Simulation summary

| Crystal | Symmetry | Theory | Softest optical mode frequency at q = 0 (negative if unstable) [cm⁻¹] |
|---|---|---|---|
| trigonal MgGeNAs | P3m1 | DFT-PBEsol | 123.6 |
| Pb2NbTiO6 | P4/mmm | SevenNet-0 (machine-learned potential) | -60.56 |